Calculated properties

TASK gives Ru₅Ta₂V in Pbam an electronic DOS in a window of about ±0.4 eV centered on the Fermi energy of 0.477 states/eV per atom.